First-principles data

## cubic intermetallic Mg3NiSc4 (space group Im-3m, cubic)
DFT-PBEsol results
density of states within about 0.4 eV of the Fermi level: 0.919 states/eV per atom
shear modulus (Hill average): 34.27 GPa
Young's modulus (Hill average): 86.87 GPa
highest zone-centre vibration of the computed cell: 308.0 cm⁻¹
Poisson's ratio (Hill average): 0.268
longitudinal speed of sound in a polycrystal: 5.827 km/s